DFT results

The reaction C6H5S* + H2O → PhSH + OH* at a full inhibitor layer of benzenethiol (bound by PhSH → C6H5S* + ½ H2; 5.4 per nm²) on clean (111) facet of Cu (1.48 nm² cell) was studied in r2SCAN+rVV10 (remark: this method missed its lab check on layers' densities and losses), where its transition-state energy (relative to the separated reactants) equals 0.69 eV, its reaction energy (from the separated reactants to the adsorbed products) equals 0.58 eV, its reaction energy (from the separated reactants to the separated products) equals 0.98 eV and its desorption energy of the gaseous product equals 0.40 eV.